Calculated properties

Ag₂₄Mg₇SnF₄₈ (space group P1̄, No. 2)
functional: r2SCAN meta-GGA
modulus of rigidity: 15 GPa
Young's modulus of elasticity: 41 GPa

zinc-blende BP (space group F-43m), Be on B's site
functional: r2SCAN, against HSE06's band edges
acceptor CTL w.r.t. VBM: 0.21 eV
distance of the deepest charge transition level from the closer band edge: 0.21 eV

pyrochlore cadmium pyrotantalate
functional: HSE06 hybrid DFT
calculated direct gap Eg^dir: 4.09 eV
calculated band gap including spin-orbit coupling: 3.62 eV
lab value: band gap = 3.35 eV

Ca₈Nb₇O₂₁(PO₅)(O₂)₃ (space group P1, No. 1), no spin
functional: r2SCAN meta-GGA
density: 3.75 g cm⁻³
cohesive energy (E_coh): 6.06 eV/atom